Crystal  Space group  Case  Theory  Remark  WF [eV]
(111)-oriented cubic Ba<sub>2</sub>IrO<sub>6</sub> surface  Fm-3m, #225  14.0 Å film  DFT (PBEsol)  -  4.8
Nb8Co  I4/mmm  (100) surface, 9.6 Å film  HISS  doubtful  3.7
NbW  Fd-3m  (111) surface, 18.5 Å film  HISS  -  3.6
HfTa2N  P4/nmm  (100) surface, 4.9 Å film  DFT (PBEsol)  -  3.6
(110)-oriented tetragonal Y<sub>5</sub>P<sub>4</sub>S surface  I4/m, #87  12.5 Å film  hybrid DFT (HSE06)  -  3.2
(11-20)-oriented hexagonal Ru<sub>5</sub>Ni<sub>3</sub> surface  P-6m2, #187  5.3 Å film  DFT (PBEsol)  -  4.5
(110)-oriented tetragonal Zr<sub>4</sub>NbZn<sub>5</sub> surface  P4/mmm, #123  4.8 Å film  DFT (PBEsol)  -  4.4
(110)-oriented tetragonal MgAu<sub>2</sub>Bi surface  P4/mmm, #123  7.3 Å film  HSE12s  -  4.2
trigonal Lu<sub>2</sub>SnCl<sub>2</sub>  P-3m1, #164  2D form, 2 layers  DFT (r2SCAN)  -  3.5
(110)-oriented tetragonal Ga<sub>2</sub>GeBi surface  I-42d, #122  8.5 Å film  DFT (PBEsol)  doubtful  4.0
(100)-oriented tetragonal CaScTaIr<sub>2</sub> surface  I-4m2, #119  4.3 Å film  HSE12s  -  3.3
RuIn<sub>3</sub>  -  film, in (100) orientation,, about 7 Å thick, with Ga for the outermost In  DFT (r2SCAN)  -  4.1
(110)-oriented cubic TaV<sub>2</sub>Ru surface  F-43m, #216  6.5 Å film  DFT (PBEsol)  -  4.7
(001)-oriented orthorhombic VNiGe surface  Pnma, #62  14.0 Å film  WC  -  4.5
(110)-oriented tetragonal TaV<sub>2</sub>Mn<sub>3</sub> surface  P4/mmm, #123  8.2 Å film  DFT (PBEsol)  doubtful  4.8
(100)-oriented tetragonal LaRuCoB<sub>2</sub> surface  I-4m2, #119  5.6 Å film  DFT (PBEsol)  -  4.0
(001)-oriented tetragonal GaO surface  P4<sub>1</sub>2<sub>1</sub>2, #92  11.2 Å film  r2SCAN+SOC  -  5.4
(100)-oriented orthorhombic AuAg<sub>2</sub> surface  Immm, #71  7.1 Å film  DFT (r2SCAN)  -  4.4
MnNi2Cu  I4/mmm  (100) surface, 7.2 Å film  HSEsol  -  4.4
Sr2MgZn  P4/mmm  (110) surface, 5.5 Å film  DFT (LDA)  -  2.8
(100) AlIr2HfSr surface  I-4m2, no. 119  17.0 Å film  HLE17  -  4.0
(11-20)-oriented hexagonal MoRuGe surface  P-6m2, #187  6.3 Å film  hybrid DFT (HSE06)  -  4.5
WV3Se8  -  neutral V vacancy (site 3 of 3) in a sheet, 36-atom cell  HSE12s  doubtful: this k-mesh is coarse for a metal  5.6
(101)-oriented tetragonal Co<sub>2</sub>CuAl<sub>3</sub> surface  P4/mmm, #123  10.8 Å film  DFT (PBEsol)  -  4.3
(110)-oriented tetragonal Fe<sub>2</sub>Pt<sub>3</sub>Ni surface  P4/mmm, #123  7.6 Å film  DFT (PBEsol)  -  5.1
(10-10)-oriented hexagonal CoSn<sub>8</sub> surface  P-62m, #189  20.8 Å film  vdW-DF3-opt1  -  4.4
BaSr2In3  -  (101) film, about 8 Å thick ({310} on the underlying cubic axes), with Tl for the outermost In  hybrid DFT (HSE06)  doubtful  2.9
(100)-oriented orthorhombic YAu surface  Cmcm, #63  5.5 Å film  hybrid DFT (HSE06)  -  3.4
Ca3La2  R-3m  (11-20) surface, 7.5 Å film  DFT (r2SCAN)  -  2.8
(100)-oriented orthorhombic NbW<sub>4</sub>Mo surface  Cmm2, #35  9.5 Å film  EV93  -  3.6
(110)-oriented cubic ZrIrCuAl surface  F-43m, #216  4.4 Å film  MS1  -  3.8
(110)-oriented cubic InSnBi surface  F-43m, #216  12.9 Å film  SG4  -  4.0